Simulation summary

Task: estimate the r2SCAN+rVV10 result for tetragonal NbZr2Si2 (P4/mbm).
Answer: DOS within ~0.4 eV of EF 0.458 states/eV per atom

Q: What does TM give for tetragonal Zn4Ag3PdSr2 (P-4m2)?
A: The DOS within ~0.4 eV of EF is 0.482 states/eV per atom.

Task: estimate the TM result for orthorhombic BiIn2Se4 (Imma).
Answer: DOS within ~0.4 eV of EF 0.263 states/eV per atom

Task: estimate the PBEsol result for substitutional Lu on the vanadium site (Lu_V) in B2 RuV (Pm-3m) (1 out of 16) (remark: doubtful).
Answer: DOS within ~0.4 eV of EF 1.433 states/eV per atom

Q: What does PBEsol give for Ir substituting for Pt in Fe2Pt2Ni3 (I4/mmm) (1 in 10)?
A: The DOS within ~0.4 eV of EF is 1.306 states/eV per atom, the spin polarisation near the Fermi level is -38.76 %, the net spin magnetisation per cell is 38.7 μB and the largest local magnetic moment (spin contribution) is 2.755 μB.

Task: estimate the MS-PBEl result for monoclinic Al4Ni2Co3Ru3 (P2/m).
Answer: DOS within ~0.4 eV of EF 0.729 states/eV per atom, spin polarisation near the Fermi level -0.39 % and largest local magnetic moment (spin contribution) 1.207 μB

Q: What does PBEsol give for monoclinic Hf2YCa3As6 (C2/m)?
A: The DOS within ~0.4 eV of EF is 0.285 states/eV per atom, the polycrystalline shear modulus in the Voigt-Reuss-Hill approximation is 41.35 GPa, the polycrystalline Young's modulus (Hill) is 104.1 GPa, the Poisson's ratio (Voigt–Reuss–Hill average) is 0.259, the vL (polycrystal) is 4.551 km/s and the shear sound speed (polycrystalline) is 2.596 km/s.

Task: estimate the vdW-DF3-opt2 result for a neutral Ga-on-Hf antisite (Ga_Hf) in tetragonal Ga5HfSc2 (I4mm) (periodic cell with 64 atoms).
Answer: DOS within ~0.4 eV of EF 0.484 states/eV per atom

Q: What does HSE06 give for substitutional Ti on the Hf site (Ti_Hf) in cubic ZnCuRhHf (F-43m) (1 out of 8)?
A: The DOS within ~0.4 eV of EF is 0.524 states/eV per atom.

Task: estimate the vdW-DF2 result for trigonal AlAuLu (P31m).
Answer: DOS within ~0.4 eV of EF 0.504 states/eV per atom

Q: What does PBEsol give for tetragonal Ti2LaO6 (I-42m)?
A: The DOS within ~0.4 eV of EF is 0.522 states/eV per atom.

Task: estimate the r2SCAN result for a neutral vacant Ti site (Va_Ti) (15-fold site) in hexagonal Ga3Nb3Ti7Sb3 (P-62m) (periodic cell with 32 atoms).
Answer: DOS within ~0.4 eV of EF 0.752 states/eV per atom

Task: estimate the HSE06 result for a neutral vacant Pd site (Va_Pd) (site 3 of 3) in tetragonal Sn3Pd4LaBa2 (P-4m2) (periodic cell with 30 atoms).
Answer: DOS within ~0.4 eV of EF 0.504 states/eV per atom

Q: What does HSE06+D3(BJ) give for a neutral vacant S site (Va_S) (site 2 of 5) in trigonal TaZr2Hf2S10 (P-3m1) (periodic cell with 45 atoms)?
A: The DOS within ~0.4 eV of EF is 0.150 states/eV per atom.

Q: What does r2SCAN give for a neutral native In interstitial (In_i) in tetragonal In8IrLa2 (P4/mmm) (periodic cell with 33 atoms)?
A: The DOS within ~0.4 eV of EF is 0.379 states/eV per atom.

Q: What does LDA give for As substituting for Se (next to 3 Cu and 1 Si) in Cu2SiSe3 (Imm2) (1 in 15)?
A: The DOS within ~0.4 eV of EF is 0.208 states/eV per atom.

Task: estimate the PBEsol result for a neutral Pt-on-W antisite (Pt_W) (next to 4 Ni and 8 W) in tetragonal NiPtW6 (P4/mmm) (periodic cell with 32 atoms).
Answer: DOS within ~0.4 eV of EF 0.736 states/eV per atom

Q: What does HSE06 give for monoclinic Ir3Ru3W2 (Pm)?
A: The DOS within ~0.4 eV of EF is 0.321 states/eV per atom.

Q: What does r2SCAN give for a neutral O interstitial in Pd5CuAl6 (P2/m) (24-atom cell)?
A: The DOS within ~0.4 eV of EF is 0.245 states/eV per atom.

Task: estimate the optPBE-vdW result for monoclinic Au2Pd25Nb9 (C2) (two widely spaced dopants).
Answer: DOS within ~0.4 eV of EF 0.541 states/eV per atom

Q: What does MGGAC give for a neutral Rh-on-Ga antisite in Sc3Rh2PdGa3 (P31m) (27-atom cell)?
A: The DOS within ~0.4 eV of EF is 0.589 states/eV per atom.

Q: What does rev-vdW-DF2 give for substitutional Zr on the Ta site (Zr_Ta) (site 1 of 2) in hexagonal SnTa4C2As (P-6m2) (1 out of 16)?
A: The DOS within ~0.4 eV of EF is 0.397 states/eV per atom.

Task: estimate the r2SCAN+rVV10 result for a neutral native S interstitial (S_i) in rhombohedral ScMgS2 (R-3m) (periodic cell with 28 atoms).
Answer: DOS within ~0.4 eV of EF 0.326 states/eV per atom

Q: What does r2SCAN give for tetragonal Al4PtCuTi2 (P4/mmm) (remark: doubtful: the average over energy may be far from the value at the Fermi level itself, and can even change the other way)?
A: The DOS within ~0.4 eV of EF is 0.434 states/eV per atom.